[HSE06 on r2SCAN+rVV10 geometries] NaCl-type AlN with In substituting 8.33% of the cations, fully relaxed Al44In4N48 supercell, one special quasi-random structure (remark: the same calculation in r2SCAN+rVV10 missed its lab check): energy relative to the wurtzite-type (B4) structure = 382.0 meV per formula unit
[r2SCAN-D4//ωB97X-D3(BJ)] gaseous TiCl2(OH)⁻, triplet, anion of: dichloro(hydroxo)titanium (remark: the singlet is spin-contaminated, so the true gap may differ much; a structure keeps a stray imaginary mode): relative electronic energy of the singlet (triplet = 0) = 0.18 eV
[PBEsol] Cl in place of O in the a-HfO2 stack between TiN(001) electrodes, with an added 5.2 O/nm², distance to the outermost electrode plane 2.3 Å, interface 1, neighbours: 1 Hf, 1 Ti, sheet density 8.6×10¹³ cm⁻² (remark: one site in one model): electrons donated by the defect to the electrode (Bader) = 0.33, net Bader charge of the Cl atom = -0.66 e
[LAK on r2SCAN geometries] amorphous InGaZnO4 of low density (5.24 g/cm³), In atom (bonded to 5 O and 1 H; to 5 O without the defect; 1.96 Å from the defect) at interstitial H (charge -1; as H on metal; nearest metals Zn at 1.6 Å, In at 2.0 Å, Ga at 2.9 Å, Ga at 3.1 Å and In at 3.3 Å) (remark: such values missed their lab check, which had only other elements; a learned potential made the glass; usually not the lowest form at this charge): C_Q(¹¹⁵In) = -83 MHz
[r2SCAN+rVV10 on rescaled rev-vdW-DF2 geometries] substitutional O at a site 4.6 Å below the Pt(111) surface, O displaced from the lattice site after relaxation (remark: the same calculation in rev-vdW-DF2 missed its lab check on pure metals): substitution energy of O for Pt (O referenced to gas-phase H2O minus H2, Pt to solid Pt) = 3.35 eV
[transition-state theory on r2SCAN+rVV10] OH-terminated amorphous SiO2 (4.1 OH nm⁻²), reaction O-H* + TaCl5 → O-TaCl4* + HCl at a full inhibitor layer of (dimethylamino)trimethylsilane (bound by SiMe3(NMe2) + H* → SiC3H9* + C2H7N; 2.8 per nm²), less one molecule per cell,, lateral cell area 1.45 nm², under 10 Pa of gas (remark: not checked against measurements; one patch of a glass that a learned potential made; the slab has a lower form; with estimated vibrations): Arrhenius activation energy at 400 °C, relative to the adsorbed state = 0.85 eV, log10 of the prefactor of the reaction from the adsorbed state in s⁻¹ at 400 °C = 13.2, common logarithm of the forward reaction rate coefficient (per second, from the adsorbed state) at 400 °C = 6.9, log k_b (base 10, backward reaction, s⁻¹) at 400 °C = 8.4, Arrhenius activation energy for desorption of the gaseous product at 400 °C = 0.35 eV, log10 of the frequency factor for desorption of the gaseous product in s⁻¹ at 400 °C = 14.1
[PBEsol + Landauer transport] interstitial B at the Σ5 (310)[001] symmetric tilt grain boundary in CsCl-type NiAl, 3.86 solute atoms per nm² (remark: the same calculation in r2SCAN missed its lab check on pure metals' clean boundaries): added area-specific resistance vs. the undoped boundary = 0.256 fΩ m², AR = 0.812 fΩ m², average electron reflection coefficient = 45.0 %, Landauer conductance per unit cross-sectional area = 0.5537 ×10¹⁵ S/m²
[r2SCAN] vacant O site near the boundary between non-crystalline Al2O3 and non-crystalline In3GaZn2O8, 0.4 Å into the amorphous Al2O3 from interface 1, total charge 0, reaction: the O vacancy + H2 → 2 H on its cations (remark: one path at one site in one model; may include a change elsewhere in the stack; only H's modes are counted; not checked against measurements): zero-point energy of the transition state minus that of the reactant state, with hydrogen = -0.134 eV, change in forward barrier height due to zero-point energy, deuterated = -0.095 eV, ΔE_ZPE,rev (H) = -0.120 eV, zero-point shift of the backward barrier, ²H = -0.085 eV, zero-point energy correction to the reaction energy, with hydrogen = -0.014 eV, zero-point energy correction to the reaction energy, with deuterium = -0.010 eV
[r2SCAN] sinoite (Si2N2O), nitrogen-oxygen pair (N_{O}–O_{N}), net charge -2 e (remark: such values missed their lab check; the frozen core may make Si's shifts 10 to 20% too large): initial-state Si 2p core-level binding energy shift relative to the pristine crystal for an atom 1.3 Å from the defect center = -1.84 eV, initial-state Si 2p core-level binding energy shift relative to the pristine crystal for an atom 1.7 Å from the defect center = -1.65 eV, initial-state Si 2p core-level binding energy shift relative to the pristine crystal for an atom 2.4 Å from the defect center = -1.61 eV, initial-state Si 2p core-level binding energy shift relative to the pristine crystal for an atom 2.8 Å from the defect center = -1.33 eV, initial-state Si 2p core-level binding energy shift relative to the pristine crystal for an atom 3.2 Å from the defect center = -1.30 eV, initial-state Si 2p core-level binding energy shift relative to the pristine crystal for an atom 3.4 Å from the defect center = -1.06 eV
[ωB97M-V/C-PCM//B3LYP-D4] aqueous reaction CH3C(O)OOH + H15FSi10 (SMILES F[Si]12[SiH2][SiH]3[SiH2][SiH]([SiH2][SiH]([SiH2]3)[SiH2]1)[SiH2]2) → CH3COOH + H15FOSi10 (SMILES F[Si]12O[SiH2][SiH]3[SiH2][SiH]([SiH2][SiH]([SiH2]3)[SiH2]1)[SiH2]2), 1 M undissociated species in pure water, implicit solvent only (remark: checked against only a few measurements): ΔG_rxn at 25 °C = -503.2 kJ mol⁻¹
[PBEsol] interstitial nitrogen at the Σ = 5 (310)[001] symmetrical tilt grain boundary in fluorite-type NiSi2, areal solute density 1/0.92 nm⁻² (remark: not checked against measurements): E_seg at the most stable site, relative to a bulk NiSi2 interstitial site (negative = bound) = -1.75 eV
[optB88-vdW//rev-vdW-DF2] CH2CCCH2CHC on the (211) surface of iridium (remark: the same calculation in rev-vdW-DF2 missed its lab check): E_form using CH4 gas and H2 gas as references = 5.00 eV